Simulation summary

| formula | symmetry | case | method | remark | result |
|---|---|---|---|---|---|
| MnFeCo6Ga4 | #139 | - | PBEsol+DMFT | - | largest lasting moment of a d shell in the paramagnet 3.343 μB; largest instantaneous moment of a d shell 3.546 μB |
| PtPd8Sn2 | #71 | - | HSE06 | - | density of states within about 0.4 eV of the Fermi level 0.370 states/eV per atom |
| Nb2MoReS8 | #44 | - | r2SCAN+D3(BJ) | - | density of states within about 0.4 eV of the Fermi level 0.479 states/eV per atom |
| RbIO2F2 | #29 | neutral fluorine vacancy (V_F) (3-fold site), 24-atom supercell, elemental reference states | SevenNet-0 (machine-learned potential) | - | formation energy 2.96 eV |
| V3Ru2 | #123 | (110) slab, 6.3 Å thick film | HSE06 | - | work function 4.76 eV |
| NbCu2 | #194 | - | r2SCAN | - | volume 13.5 Å³ per atom |
| VMnFeCo | #216 | (110) slab, 4.0 Å thick film | PBEsol | doubtful | magnetic moment 1.12 μB per atom |
| CuAsO2 | #2 | - | MS1 | - | hole mass (harmonic mean over directions) 1.035 m_e |